- ullmannite-type IrSbSe [P213], Ge substituting for Sb, 1 in 8: DFT-r2SCAN unit-cell edge length a 6.203 Å, average distance from the dopant site to its 4 nearest neighbors 2.539 Å, relative change in mean atomic volume -1.292 %
- tetragonal LaRu2GeP (100) [I4mm, No. 107], 4.1 Å thin film: DFT-r2SCAN E_surf 1.80 J/m^2
- ZrReSe4, Bi substituting for Re in a sheet, 1 in 6: HSEsol DOS near EF (about ±0.4 eV) 0.248 states/eV per atom
- tetragonal CsBr2 (cesium bromide) [I4/mmm, No. 139], (110) slab, 13.8 Å thin film: DFT (LDA) (remark: doubtful: it includes the strain energy of another functional's geometry) E_surf 0.10 J/m^2